Computed values

| crystal | method | remark | ΔETS (permeation, pristine-sheet adatom reference) [eV] |
|---|---|---|---|
| one Cl atom on freestanding graphene with a single-ring hole passivated by 6 H atoms, one on each rim atom | HSE06-D3(BJ) on r2SCAN+rVV10 geometries | r2SCAN+rVV10 missed the one such barrier measured; partly strain, at r2SCAN+rVV10's lattice constant | 0.88 |